Compound; Symmetry; System; Method; Remark; Result
Na2GeCl4; Cmmm; -; PET-OMat-S (machine-learned potential); -; Debye temperature from elastic constants 228.9 K
SbInF6; R-3; -; DFT (r2SCAN); doubtful; mean atomic volume 16.4 Å3/atom
ordered Cd0.25Hg0.25Zn0.5S; Cm; under an applied pressure of 2 GPa; optB88-vdW+U; -; theoretical E_g (direct) 1.095 eV
LaCoAl5; P4/mmm; -; r2SCAN+rVV10; -; mean atomic volume 18.3 Å3/atom
FeNi2MgN; P4/mmm; -; hybrid DFT (HSE06); without LO-TO splitting; top zone-centre optical mode 719 cm^-1
ordered Sc0.5Al0.5N; R3m; -; DFT (PBEsol); without LO-TO splitting; top zone-centre optical mode 687 cm^-1
OsPt5; Cmmm; -; hybrid DFT (HSE06); -; mean atomic volume 14.9 Å3/atom
Cu2Sn; Fm-3m; -; WC; -; "density of electronic states g(E) within roughly 0.2 eV on either side of the Fermi level 0.386 states/eV per atom; average electron speed at the Fermi level 10.99 10⁵ m/s"